WMo3N4 in P-3m1, +2% biaxial strain in the (0001) plane, other dimensions held
functional: GGA-PBE
average nearest-neighbor distance ⟨dNN⟩: 2.194 Å
minimum first-shell distance around N: 2.172 Å
longest N bond length in the first coordination shell: 2.238 Å